Simulation summary

Within RPBE//rev-vdW-DF2, the reaction Rh(EtCp)(cod)* → Rh(EtCp)* + cod* on Rh(111) precovered with 7.6 O per nm² (1.57 nm² cell, cod: 1,5-cyclooctadiene) (remark: includes a transfer of charge that depends on the cell, and is probably overstated; the layer has a lower arrangement that the search missed; the search may have missed a lower arrangement of the layer; the path may rise further; only an estimate, as no saddle converged; the reactant is unbound in this method, so this means little) is found to have an energy barrier for the surface reaction from the adsorbed initial state of 1.65 eV.
Within RPBE//rev-vdW-DF2, cleavage of CH3CH2CH2* into CH3CHCH2* + H* on a D0₂₃ ZrAl3(110) slab terminated by Al is found to have an energy barrier for the surface reaction from the adsorbed initial state of 1.18 eV.
Within r2SCAN+rVV10//rev-vdW-DF2, the reaction Ru(C2H5)Cp(CO)2* → Ru(CH3CH)Cp(CO)2* + H* on Ru(10-11) (remark: the same calculation in rev-vdW-DF2 missed its lab check; the barrier may be far too high, as the path may not begin at the reactant's lowest pose) is found to have an energy barrier for the surface reaction from the adsorbed initial state of 0.59 eV.
the reaction cyclo[CH2CH2CHCHCH]* → CpH* + H* on Si-terminated ZrSi2(021) (axes c < a < b) was studied in rev-vdW-DF2 (remark: this method missed its lab check), where its energy barrier for the surface reaction from the adsorbed initial state equals 1.10 eV.
Within r2SCAN+rVV10//rev-vdW-DF2, MoBr4* → MoBr3* + Br* on the Si-terminated tetragonal MoSi2(112) surface with 4.0 N(CH3)2/nm² preadsorbed (surface cell area 1.24 nm²) (remark: the same calculation in rev-vdW-DF2 missed its lab check on clean surfaces' barriers; an adsorbed state may be short-lived; the surface itself rearranges; the layer rearranges into a higher form than its reference, and a lower one may exist; the path may rise further; only an estimate, as no saddle converged) is found to have an energy barrier for the surface reaction from the adsorbed initial state of 0.94 eV.
the reaction cyclo[C(CH2O)CHCHCHCH]* → cyclo[C(CHO)CHCHCHCH]* + H* on Ir(100) was studied in r2SCAN+rVV10//rev-vdW-DF2 (remark: the same calculation in rev-vdW-DF2 missed its lab check), where its energy barrier for the surface reaction from the adsorbed initial state equals 0.76 eV.
the elementary step CHNH2* → NH2* + CH* on RuAl(110) with mixed Al/Ru termination was studied in rev-vdW-DF2 (remark: this method missed its lab check), where its energy barrier for the surface reaction from the adsorbed initial state equals 0.44 eV.
AlCl3* → AlCl2* + Cl* over Al-terminated Al3Ti(110) in the presence of 8.6 CH3 per nm² (surface cell area 1.4 nm²) was studied in RPBE//rev-vdW-DF2 (remark: the surface itself rearranges; the layer rearranges into a lower form than its reference; an adsorbed state may be short-lived; the layer has a lower arrangement that the search missed; the barrier may be far too high, as the path may not begin at the reactant's lowest pose; counts from the reactant's rearranged layer; the top may be too high, as its layer is in a higher form than the reactant's; the layer is metastable; only an estimate, as no saddle converged; the reactant is unbound in this method, so this means little), where its energy barrier for the surface reaction from the adsorbed initial state equals 3.38 eV.
N2H4* dissociation to NH2NH* + H* on CO/Mo(110) with 12.5 CO species/nm² (surface cell area 1.12 nm²) was studied in RPBE//rev-vdW-DF2 (remark: the reactant is unbound in this method, so this means little), where its energy barrier for the surface reaction from the adsorbed initial state equals 1.33 eV.
Within r2SCAN+rVV10//rev-vdW-DF2, SiH2I2* → SiH2I* + I* over Si-terminated TaSi2(10-12) in the presence of 3.9 N(CH3)2 per nm² (surface cell area 1.53 nm²) (remark: the same calculation in rev-vdW-DF2 missed its lab check on clean surfaces' barriers; an adsorbed state may be short-lived; it may split as it lands; the layer rearranges into a higher form than its reference, and a lower one may exist; only an estimate, as no saddle converged) is found to have an energy barrier for the surface reaction from the adsorbed initial state of 0.78 eV.
the reaction SiH2Cl2* → SiH2Cl* + Cl* on Si-terminated MnP-type RhSi(011) (axes b < a < c) precovered with 4.4 PF3 per nm² (1.58 nm² cell) was studied in rev-vdW-DF2 (remark: this method missed its lab check on clean surfaces' barriers), where its energy barrier for the surface reaction from the adsorbed initial state equals 1.44 eV, its activation energy of the reverse reaction from the separately adsorbed products equals 1.87 eV and its TS energy vs. gas-phase reactant equals 1.13 eV.
the reaction Al(CH3CH(CH2)CH3)2(Me-amd)* → Al(CH3CH(CH2)CH3)2* + Me-amd* on Al/Cu-terminated θ-CuAl2(101) (Me-amd: N,N'-dimethylacetamidinate) was studied in optB88-vdW//rev-vdW-DF2 (remark: the same calculation in rev-vdW-DF2 missed its lab check), where its energy barrier for the surface reaction from the adsorbed initial state equals 0.28 eV and its TS energy vs. gas-phase reactant equals -1.46 eV.